First-principles data

TaNbO5 (C2/m) | GGA-PBEsol | volume: 14 Å³/atom